Simulation summary

Co-Ru compound CoRu$_{3}$ (space group #12) by HSE12s → calculated energy gap 0.00 eV